First-principles data

Calculations on gaseous GeHEt3 (name: triethylgermane) with CCSD(T)//ωB97X-D3(BJ) (remark: not checked against measurements) yield a vertical ionization energy of 9.67 eV and an AIE of 8.75 eV. Calculations on Er on B's site in zinc-blende BP (F-43m) with DD-RSH-CAM yield a maximum stable charge state of 1 e and a minimum stable charge q_min of 0.00 e. With HSE06, we obtain for Mn_Ga–Li_Ga in wurtzite GaN (P6₃mc) (charge 0, spin 1, about Cs symmetry, nucleus: Ga with 4 N at 1.92 to 2.03 Å, 3.19 Å from the atom with the most spin, mean of 2 alike) (remark: the isotropic part lacks core polarization) a ⁶⁹Ga A-tensor eigenvalue of least magnitude of 24.3 MHz, a middle principal value of A(⁶⁹Ga) by magnitude of 24.6 MHz and a largest-magnitude principal value of the ⁶⁹Ga hyperfine tensor of 30.1 MHz. Calculations on an extra Y atom in amorphous W36Si14N50 (relaxed from the largest voids, mean over sites) with r2SCAN (remark: not checked against measurements; a learned potential made the glass; an estimate, as the glass settled further at some sites) yield a solution energy referenced to bulk Y of -2.99 eV. Calculations on Cl on O's site next to Sc on Zr's site in monoclinic ZrO2 (P21/c) (charge +1, spin 1/2, on the O site with 3 Zr at a mean 2.09 Å, about C1 symmetry, nucleus: Sc with 6 O at 2.01 to 2.30 Å and 1 Cl at 2.41 Å, part of the defect, 2.3 Å from the atom with the most spin) with HSE06 (remark: transition-metal guests' couplings missed their lab check; this charge is never the stable one) yield an isotropic component of the ⁴⁵Sc hyperfine interaction of -8.24 MHz and a b(⁴⁵Sc) (where A_∥ = a + 2b) of 0.54 MHz. With DD-r2SCAN, we obtain for migration of the Co interstitial in zircon-type HfSiO₄ (path: the lowest for long-range travel along one line, charge 0) (remark: not checked against measurements) a barrier height for migration of 0.64 eV. Calculations on one Ar atom in non-crystalline As₂Se₃ (most favorable site in one cell, center to nearest glass atom 2.69 Å before insertion, shortest contact after insertion 3.35 Å for Ar–Se) with rev-vdW-DF2 on r2SCAN+rVV10 geometries (remark: not checked against measurements; a learned potential made the glass) yield a ΔE_sol (free gas → dissolved state, negative if exothermic) of 0.05 eV. Calculations on Ba-site co-substituted BaZrO₃ perovskite (1 Bi + 1 Na, 8-f.u. cell) (lowest-energy configuration found, zero stress, space group Pm, pseudocubic axes a ≤ b ≤ c, single-domain response at 0 K and constant strain) with PBEsol (remark: not checked against measurements; the cell is polar, so this may be a frozen ferroelectric's response) yield a relative permittivity ε_r in the b direction from the D–E chord between ±1 MV/cm of 59.2, an electric-field-induced polarisation at 1 MV/cm along the stiffer of +b and −b of 4.79 μC/cm2 and an energy-storage density W at E = 1 MV/cm (E ∥ b, stiffer polarity) of 2.35 J/cm³.